Calculated properties

AbbA CaB-stacked parallel ZrS2-on-GaSe heterobilayer, sites lettered from the bottom, anions in capitals, strained to a common lattice / optB86b-vdW (remark: not checked against measurements; sensitive to the choice of valence shells) / energy measured from the AbbA BcA stacking sequence: 14.64 meV per unit cell / interlayer distance between facing atomic planes: 3.141 Å